First-principles data

Formula & Symmetry & Functional & Result \\
\hline
Cr2MnAuN & Pmm2 & DFT (r2SCAN) & magnitude of C$_{Q}$(N) 0.741 MHz; highest N NQR frequency 0.596 MHz \\
potassium gold oxide KAu$_{2}$O$_{4}$ & I4$_{1}$/a, No. 88 & DFT (r2SCAN) & magnitude of C$_{Q}$(O) 6.89 MHz; highest O NQR frequency 1.95 MHz \\
Li$_{2}$Mn(AsO$_{4}$)(CO$_{3}$) & P2$_{1}$/m, No. 11 & r2SCAN+U & magnitude of C$_{Q}$(As) 18.5 MHz; highest As NQR frequency 10.2 MHz \\
europium nickel phosphide EuNi$_{2}$P$_{2}$ & I4/mmm, No. 139 & DFT (r2SCAN) & magnitude of C$_{Q}$(Ni) 5.43 MHz; highest Ni NQR frequency 2.72 MHz; principal component of the electric field gradient at the phosphorus site 6.96 ×10²¹ V/m²; P quadrupolar asymmetry parameter η$_{Q}$ 0.00 \\
Sc$_{3}$BiAsO & P2$_{1}$/m, No. 11 & DFT (r2SCAN) & magnitude of C$_{Q}$(As) 16.3 MHz; highest As NQR frequency 9.12 MHz; principal component of the electric field gradient at the oxygen site 0.80 ×10²¹ V/m²; O quadrupolar asymmetry parameter η$_{Q}$ 0.67; magnitude of C$_{Q}$(O) 0.495 MHz; highest O NQR frequency 0.138 MHz \\
cesium thorium uranium oxide Cs$_{2}$ThU$_{3}$O$_{12}$ & R$\bar{3}$m, No. 166 & DFT (r2SCAN) & magnitude of C$_{Q}$(Th) 919 MHz; highest Th NQR frequency 276 MHz; principal component of the electric field gradient at the uranium site -11.9 ×10²¹ V/m²; U quadrupolar asymmetry parameter η$_{Q}$ 0.52 \\
C9H15N9OZn & Cc & r2SCAN+rVV10 & magnitude of C$_{Q}$(O) 7.87 MHz; highest O NQR frequency 2.22 MHz \\
Y10Bi3Sb3 & P-62m & r2SCAN+rVV10 & magnitude of C$_{Q}$(Sb) 90.9 MHz; highest Sb NQR frequency 26.8 MHz \\